Computed values

[DFT-PBEsol] TiVO₄ in P4̄2₁m, #113, uniaxial ε_[110] = +3%, ε_⊥ = 0: mean distance to the nearest neighbour = 1.863 Å, shortest distance from V to its first shell of neighbours = 1.797 Å, longest distance from V to its first shell of neighbours = 2.039 Å
[DFT-PBEsol] Ti₂IrCu in P4/mmm, #123, at the lattice parameters of Ti₂CoCu: mean distance to the nearest neighbour = 2.575 Å, mean distance from the Ir site to its 8 nearest neighbours = 2.620 Å
[PBE+D3(BJ)] hexagonal mercuric oxide, +0.75% strain applied along the [11̄00] axis (remark: doubtful): mean distance to the nearest neighbour = 2.071 Å, shortest distance from O to its first shell of neighbours = 2.071 Å, longest distance from O to its first shell of neighbours = 2.071 Å
[DFT-PBE] LaYAl₂O₆ in R32, #155, (101̄0) biaxial strain, ε_∥ = +1.5%, ε_⊥ = 0 (remark: doubtful: the cells may differ in a second way, such as a distortion that only some of them made, so their differences needn't come from the stated change): mean distance to the nearest neighbour = 2.016 Å, shortest distance from La to its first shell of neighbours = 2.407 Å, longest distance from La to its first shell of neighbours = 2.487 Å
[DFT-r2SCAN] Ta3AlC2 in P63/mmc, +2% uniaxial strain along [0001], other dimensions held: mean distance to the nearest neighbour = 2.320 Å, shortest distance from Al to its first shell of neighbours = 2.899 Å, longest distance from Al to its first shell of neighbours = 3.091 Å
[DFT-PBEsol] NbP in I41md, +1.6% biaxial strain in the (001) plane, other dimensions held: mean distance to the nearest neighbour = 2.541 Å, shortest distance from P to its first shell of neighbours = 2.541 Å, longest distance from P to its first shell of neighbours = 2.556 Å
[DFT-PBE] ScBiSb₂Se₂Te₄, two-dimensional structure, uniaxial strain of +3% parallel to the shortest primitive vector, no Poisson relaxation: mean distance to the nearest neighbour = 2.858 Å, height between the outermost atoms = 7.029 Å, shortest distance from Se to its first shell of neighbours = 2.702 Å, longest distance from Se to its first shell of neighbours = 3.378 Å
[DFT-PBEsol] Nb₃Co₃Ge₂Si in P6̄2m, #189, (101̄0) biaxial strain, ε_∥ = -3%, ε_⊥ = 0: mean distance to the nearest neighbour = 2.385 Å, shortest distance from Co to its first shell of neighbours = 2.281 Å, longest distance from Co to its first shell of neighbours = 2.854 Å
[DFT (LDA)] Ge₃Si₂C in Imm2, #44, uniaxial ε_[001] = +3%, ε_⊥ = 0: mean distance to the nearest neighbour = 2.088 Å, shortest distance from C to its first shell of neighbours = 1.888 Å, longest distance from C to its first shell of neighbours = 1.888 Å
[PBE+D3(BJ)] VMo₃S₆Se₂ in Pm, #6, at the lattice parameters of TaMo₃S₆Se₂: mean distance to the nearest neighbour = 2.404 Å, mean distance from the V site to its 6 nearest neighbours = 2.394 Å
[PBE+D3(BJ)] HfPtS₄ in P2/m, #10, (001) biaxial strain, ε_∥ = +1.6%, ε_⊥ = 0: mean distance to the nearest neighbour = 2.451 Å, shortest distance from S to its first shell of neighbours = 2.428 Å, longest distance from S to its first shell of neighbours = 2.552 Å
[DFT-PBE] SnGe₂Si₃N₈ in Pm, #6, (010) biaxial strain, ε_∥ = +2.4%, ε_⊥ = 0: mean distance to the nearest neighbour = 1.815 Å, shortest distance from Sn to its first shell of neighbours = 1.992 Å, longest distance from Sn to its first shell of neighbours = 2.056 Å
[DFT-PBE] Sr2TiNbO6 in P4/mmm, +1.6% uniaxial strain along [100], other dimensions held: mean distance to the nearest neighbour = 2.156 Å, shortest distance from Ti to its first shell of neighbours = 1.994 Å, longest distance from Ti to its first shell of neighbours = 2.036 Å
[DFT-PBE] ordered InSe₀.₅S₀.₅, two-dimensional structure, +1.5% in-plane biaxial strain: mean distance to the nearest neighbour = 2.626 Å, height between the outermost atoms = 5.213 Å, shortest distance from S to its first shell of neighbours = 2.582 Å, longest distance from S to its first shell of neighbours = 2.582 Å
[rVV10] niobium ditelluride in R3m, #160, at the lattice parameters of MoTe₂: mean distance to the nearest neighbour = 2.821 Å, mean distance from the Nb site to its 6 nearest neighbours = 2.822 Å
[DFT-PBEsol] HfVO₄ in P4̄m2, #115 (remark: doubtful): mean distance to the nearest neighbour = 1.976 Å